Computed values

MgHfTi2C2 (space group P6_3/mmc) by r2SCAN meta-GGA -> formation enthalpy -0.72 eV atom⁻¹
Eu2Y2Se5 (space group C2/m) by r2SCAN meta-GGA -> formation enthalpy -2.25 eV atom⁻¹
Ge3As6S (space group P2_1/m) by r2SCAN+rVV10 -> formation enthalpy -0.09 eV atom⁻¹
SrH2 (space group Fm-3m) by r2SCAN meta-GGA -> formation enthalpy -0.63 eV atom⁻¹; vs experimental value: SrH2 (distorted PbCl2 type, Pnma): formation enthalpy -42.3 kcal/mol